r2SCAN+SOC run on Ir5Mo (C2/m) finished: N(E) within ~0.2 eV of E_F = 0.682 states/eV per atom